First-principles data

crystal	space group	functional	shear modulus μ [GPa]	Young's modulus of elasticity [GPa]
CaCo2GeN	#63	r²SCAN	74	186
Sc6Co2Ge	#189	r²SCAN	23	63
KNa2ScI6	#146	r2SCAN+rVV10	6	16
MgCr2B2	#139	r²SCAN	51.5	132
C4H4N8	#14	r²SCAN	7	17
Hf3Co4Si4	#71	r²SCAN	123	304
PrMnO4	#141	r2SCAN+U	38	103
Mg2Mn3O8	#186	r2SCAN+U	74	192
Zr2Zn	#139	r²SCAN	44	116
Zr2TiN2	#12	r²SCAN	123	307
YMnO3	#185	r²SCAN	77	201
MgZn3Se4	#215	r²SCAN	26	67